Computed values

Calculations on triclinic Al2Ge4O11 (No. 2) (+0.5% strain applied along the [010] axis) with rev-vdW-DF2 yield a hole eff. mass (directional harmonic avg.) of 3.238 m₀, an energy difference ΔE with respect to the unstrained lattice of 0.081 meV/atom and a uniaxial stress (+ tensile, − compressive) of 0.486 GPa.

With PBE, we obtain for trigonal sodium lithium tin oxide NaLiSn4O6 (No. 164) a mass per unit volume of 5.212 g cm⁻³, a mean nearest-neighbor separation of 2.260 Å, a unit cell dimension a of 3.292 Å and an average Sn-site bond length (6 nearest neighbors) of 2.499 Å.